Computed values

Crystal & Space group & Case & experimental value & Method & Result \\
\hline
fluorite-type TmH$_{2}$ & - & - & - & r2SCAN, for the best-conducting or the mean polarisation & photon energy for an interband contribution of 1 to the imaginary permittivity (light polarized along the best-conducting direction or polarization-averaged) 2.32 eV; energy of the first plasmon for the polarisation of highest conductivity or averaged over polarisations 1.82 eV \\
triclinic LiBa$_{4}$Ge$_{2}$ON$_{5}$ & #1 & - & - & r2SCAN meta-GGA & net magnetic moment μ 0.00 μ_B/atom \\
rhombohedral Ba$_{6}$NiHf$_{5}$O$_{18}$ & #166 & - & - & a learned potential, harmonic, on a structure that the potential relaxed and DFT didn't & lowest zone-center optical phonon frequency (MLIP, imaginary shown as negative) -32 1/cm; MLIP highest zone-center phonon frequency without the non-analytical correction 853 1/cm; minimum phonon frequency over cell-doubling q-points with a machine-learned interatomic potential (negative values denote imaginary frequencies) -38 1/cm; most negative phonon frequency (MLIP, 0 if no imaginary modes) -38 1/cm; highest phonon frequency from a machine-learned interatomic potential 854 1/cm \\
ilmenite-type NaNbO$_{3}$ & #148 & - & NaNbO3 (orthorhombic, Pbcm): density = 4.55 g/cm³ & r2SCAN meta-GGA & density 4.25 g cm⁻³; cohesive energy of the solid 5.95 eV atom⁻¹ \\
monoclinic Ir$_{2}$SnP$_{2}$Te & #7 & - & - & HSE06 hybrid DFT & heat of formation -0.62 eV atom⁻¹ \\
NaSr2Ta3O9 & P-3c1 & - & - & r2SCAN meta-GGA & density 7.68 g cm⁻³; ΔE vs. competing phases 24 meV atom⁻¹; cohesive energy of the solid 6.68 eV atom⁻¹; N(E$_{F}$) 0.19 per eV per atom \\
tetragonal Ta$_{3}$Se$_{2}$ & #139 & - & - & r2SCAN+rVV10 & calculated band gap E$_{g}$ 0.00 eV \\
orthorhombic Pd$_{6}$PH$_{3}$ & #51 & - & - & r2SCAN meta-GGA & bulk modulus B 172 GPa \\
TlPbLaSi3O9 & P-1 & - & - & r2SCAN meta-GGA & net magnetic moment μ 0.00 μ_B/atom \\
L12 Mg$_{3}$In & #221 & - & - & r2SCAN meta-GGA & shear modulus μ 24 GPa; Young modulus 60 GPa \\
tetragonal Ga$_{4}$SnSb$_{2}$Se & #121 & - & - & r2SCAN+rVV10 & bulk modulus B 53 GPa \\
trigonal Sc$_{5}$HfIr$_{12}$Al$_{6}$ & #164 & - & - & r2SCAN meta-GGA & density 13.22 g cm⁻³; ΔE vs. competing phases 14 meV atom⁻¹; cohesive energy of the solid 6.64 eV atom⁻¹; N(E$_{F}$) 0.30 per eV per atom \\
monoclinic InGaTe$_{2}$ & #6 & - & - & HSE06+D3 & average volume per atom 31.2 Å^3/atom \\
cubic AgI & #216 & - & band gap = 2.8 eV (zincblende) & HSE06 hybrid DFT & calculated minimum vertical gap between the valence and conduction bands 2.50 eV \\
cubic Cs$_{4}$SiTe$_{4}$ & #218 & temperature: 300 & - & r2SCAN+rVV10 & c-axis κ$_{lat}$ at 300 K from first-principles Boltzmann transport (r²SCAN) 0.38 W m-1 K-1 \\
tetragonal Mg$_{2}$ZnF$_{6}$ & #136 & temperature: 300 & - & Boltzmann equation in PET-MAD, on a structure that the potential relaxed and DFT didn't & average lattice thermal conductivity at 300 K from the Boltzmann transport equation with a machine-learned potential 9.00 W m-1 K-1; lattice thermal conductivity along the most conductive direction at 300 K from the Boltzmann transport equation with a machine-learned potential 10.41 W m-1 K-1; Boltzmann-transport lattice thermal conductivity κ$_{l}$ along the poorest-conducting direction at 300 K from a machine-learned force field 8.30 W m-1 K-1; κ$_{ph}$ anisotropy ratio (max/min, 300 K, MLFF + BTE) 1.25; MLIP-BTE average κ$_{lat}$ at 300 K with no isotope scattering 9.12 W m-1 K-1; mean relative phonon linewidth at 300 K (BTE, machine-learning potential) 1.89 % \\